Calculated properties

| crystal | space group | case | functional | remark | result |
|---|---|---|---|---|---|
| monoclinic HfO2 | P21/c | F on O's site, on the O site with 3 Hf neighbours at a mean 2.08 Å, net spin 0 μB at charge +1 and 1 μB at charge 0 | HISS | such values missed their lab check | vertical photoionization energy (electron release from charge 0) 1.43 eV |
| alpha-quartz SiO2 | - | (V_O–Sn_Si) defect complex, net spin 0 μB at charge 0 and 1 μB at charge -1 | HSE06 | such energies were too low in their lab check | vertical photoionization energy (electron release from charge -1) 3.05 eV; vertical emission energy if radiative (hole capture at charge -1) 4.77 eV |
| β-Si3N4 | P63/m | Ta on Si's site, net spin 0 μB at charge -1 and 1 μB at charge -2 | r2SCAN | the spin is unsure; such energies were too low in their lab check | vertical photoionization energy (electron release from charge -2) 1.26 eV; vertical emission energy if radiative (hole capture at charge -2) 3.73 eV |